2H-MoS₂ (space group P63/mmc) with Te replacing 2.08% of the S atoms (7.7×10²⁰ cm⁻³), bulk layered compound, periodic impurities in the neutral charge state, lattice vectors from r2SCAN+rVV10 before doping, SOC off by r2SCAN on r2SCAN+rVV10 geometries (remark: not checked against measurements) → energy of the conduction valley at K relative to the band edge in the undoped host 0.064 eV, doping-induced change in the K conduction-valley energy relative to the CBM 0.051 eV
hexagonal MoS₂ (2H, P63/mmc) with 6.25% I occupancy of the S site (2.3×10²¹ I atoms/cm³), bulk layered compound, periodic impurities in the neutral charge state, lattice vectors from r2SCAN+rVV10 before doping, SOC off by r2SCAN on r2SCAN+rVV10 geometries (remark: not checked against measurements; its carriers are neither clearly free nor bound) → energy of the conduction valley at K relative to the band edge in the undoped host 0.064 eV, doping-induced change in the K conduction-valley energy relative to the CBM 0.243 eV
2H-MoS₂ (space group P63/mmc) with Si replacing 2.08% of the S atoms (7.7×10²⁰ cm⁻³), bulk layered compound, periodic impurities in the neutral charge state, lattice vectors from r2SCAN+rVV10 before doping, SOC off by LAK on r2SCAN+rVV10 geometries (remark: not checked against measurements) → energy of the conduction valley at K relative to the band edge in the undoped host 0.039 eV, doping-induced change in the K conduction-valley energy relative to the CBM 0.030 eV
2H-MoTe₂ (space group P63/mmc) with Ti replacing 4.17% of the Mo atoms (5.4×10²⁰ cm⁻³), bulk, supercell with neutral dopants, fixed undoped r2SCAN+rVV10 lattice, Wyckoff site symmetry mm2, spin-orbit coupling omitted by r2SCAN on r2SCAN+rVV10 geometries (remark: not checked against measurements; another form is close in energy, and other methods may prefer it; its carriers are neither clearly free nor bound) → energy of the conduction valley at K relative to the band edge in the undoped host 0.139 eV, doping-induced change in the K conduction-valley energy relative to the CBM 0.014 eV, energy of the K valence-band valley below the valence-band maximum in the undoped host 0.071 eV